DFT results

When intact adsorbed SiMe4 on Ru(0001) with one hcp-bound O atom per four top-layer Ru atoms (2×2 periodicity) (surface coverage 0.99 nm⁻²) is calculated with r²SCAN on r²SCAN+rVV10 geometries, the electron work function (EWF) with adsorbate is 4.58 eV.